Calculations on tetragonal BaLa3 [P4/mmm] with r2SCAN+SOC yield a computed energy band gap of 0.00 eV. With r2SCAN meta-GGA, we obtain for the (110) surface of Ti2V2Mn [I4/mmm] (6.4 Å film) (remark: doubtful) a density of states within about 0.2 eV of the Fermi energy of 1.063 states/eV per atom, a near-E_F spin polarization of -24.94 % and a maximum local spin moment of 3.285 μB.